DFT results

1. (110)-oriented VPtGa surface in I4mm, No. 107, 9.8 Å thin film: HISS (remark: doubtful: it includes the strain energy of another functional's geometry) surface energy 1.87 J/m²
2. Fe3Co5Pt in Imm2, No. 44: PET-OMat-S (machine-learned potential) enthalpy of formation -0.01 eV/atom